First-principles data

According to r²SCAN, a neutral Ba vacancy in BaCu2S2 [Pnma] (40-atom cell) has a mean radial displacement of the defect's first coordination shell (positive outward) of -0.126 Å and a largest host-atom relaxation distance of 0.873 Å. At the r2SCAN+D3(BJ) level, the neutral selenium vacancy (V_Se) (site 2 of 2) in trigonal In₂TeSe [P3m1] (simulation box of 32 atoms) shows a mean radial displacement of the defect's first coordination shell (positive outward) of -0.222 Å and a largest host-atom relaxation distance of 0.223 Å. According to r²SCAN, the neutral silver vacancy (V_Ag) in monoclinic ZrAg₂Sr₂S₅ [C2/m] (simulation box of 30 atoms) has a mean radial displacement of the defect's first coordination shell (positive outward) of -0.056 Å and a largest host-atom relaxation distance of 0.219 Å. According to r2SCAN+rVV10, a neutral S vacancy (site 3 of 3) in NbW2S3Se3 [P3m1] (36-atom cell) has a mean radial displacement of the defect's first coordination shell (positive outward) of -0.046 Å and a largest host-atom relaxation distance of 0.062 Å. At the r²SCAN level, a neutral Ru-on-As antisite in CsRu2As2 [I4/mmm] (25-atom cell) shows a mean radial displacement of the defect's first coordination shell (positive outward) of 0.041 Å and a largest host-atom relaxation distance of 0.081 Å. At the r2SCAN+D3(BJ) level, a neutral O vacancy (2-fold site) in CaP2O4H4 [C2/c] (44-atom cell) shows a mean radial displacement of the defect's first coordination shell (positive outward) of -0.441 Å and a largest host-atom relaxation distance of 0.482 Å. According to r²SCAN, a neutral Hf vacancy in Hf2Zr3MoN6 [P31m] (36-atom cell) has a mean radial displacement of the defect's first coordination shell (positive outward) of 0.126 Å and a largest host-atom relaxation distance of 0.145 Å. According to r²SCAN, the neutral strontium vacancy (V_Sr) in rhombohedral AlZnSrBa [R3m] (simulation box of 28 atoms) has a mean radial displacement of the defect's first coordination shell (positive outward) of 0.022 Å and a largest host-atom relaxation distance of 0.082 Å. According to GGA-PBEsol, a neutral lithium-on-antimony antisite defect (Li_Sb) in orthorhombic Rb₂Li₄SbBi [Pmm2] (simulation box of 32 atoms) has a mean radial displacement of the defect's first coordination shell (positive outward) of 0.076 Å and a largest host-atom relaxation distance of 0.224 Å. According to r²SCAN, the neutral rubidium vacancy (V_Rb) in trigonal HgCdRbCsSb₂ [P3m1] (simulation box of 24 atoms) has a mean radial displacement of the defect's first coordination shell (positive outward) of -0.020 Å and a largest host-atom relaxation distance of 0.111 Å. According to r²SCAN, the neutral oxygen vacancy (V_O) (site 3 of 3) in monoclinic CrBaSeO₆ [C2] (simulation box of 27 atoms) has a mean radial displacement of the defect's first coordination shell (positive outward) of 0.291 Å and a largest host-atom relaxation distance of 0.938 Å. At the r²SCAN level, the neutral lead vacancy (V_Pb) (site 2 of 2) in rhombohedral Pb₃MgS₄ [R3̄m] (simulation box of 32 atoms) shows a mean radial displacement of the defect's first coordination shell (positive outward) of 0.083 Å and a largest host-atom relaxation distance of 0.085 Å. According to GGA-PBEsol, a neutral platinum-on-nickel antisite defect (Pt_Ni) (site 1 of 2) in hexagonal Ni₆PtGe [P6̄m2] (simulation box of 24 atoms) has a mean radial displacement of the defect's first coordination shell (positive outward) of 0.046 Å and a largest host-atom relaxation distance of 0.070 Å. At the r²SCAN level, the neutral rhodium vacancy (V_Rh) in tetragonal Cu₉Pd₂Rh [P4/mmm] (simulation box of 48 atoms) shows a mean radial displacement of the defect's first coordination shell (positive outward) of -0.048 Å and a largest host-atom relaxation distance of 0.060 Å. According to r²SCAN, the neutral aluminum vacancy (V_Al) (next to 8 Al, 2 Nb and 2 W) in monoclinic Al₆WNb [C2/m] (simulation box of 24 atoms) has a mean radial displacement of the defect's first coordination shell (positive outward) of -0.029 Å and a largest host-atom relaxation distance of 0.100 Å. According to r²SCAN, a neutral tungsten-on-titanium antisite defect (W_Ti) in tetragonal W₅Ta₂Ti [I4/mmm] (simulation box of 32 atoms) has a mean radial displacement of the defect's first coordination shell (positive outward) of -0.017 Å and a largest host-atom relaxation distance of 0.017 Å. According to r²SCAN, a neutral Pd vacancy (site 2 of 4) in YNb2Pd9 [P4/mmm] (24-atom cell) has a mean radial displacement of the defect's first coordination shell (positive outward) of -0.049 Å and a largest host-atom relaxation distance of 0.096 Å. According to r²SCAN, the neutral gold vacancy (V_Au) (next to 3 Au, 4 Ca, 3 In and 1 Pd) in trigonal In₂Au₃PdCa₂ [P3m1] (simulation box of 32 atoms) has a mean radial displacement of the defect's first coordination shell (positive outward) of -0.013 Å and a largest host-atom relaxation distance of 0.215 Å. At the r²SCAN level, the neutral boron vacancy (V_B) in cubic Co₆Zr₂B [Fm3̄m] (simulation box of 36 atoms) shows a mean radial displacement of the defect's first coordination shell (positive outward) of -0.088 Å and a largest host-atom relaxation distance of 0.088 Å. At the r²SCAN level, a neutral titanium-on-zinc antisite defect (Ti_Zn) in orthorhombic ZnTiZr₄ [Cmmm] (simulation box of 36 atoms) shows a mean radial displacement of the defect's first coordination shell (positive outward) of -0.026 Å and a largest host-atom relaxation distance of 0.163 Å.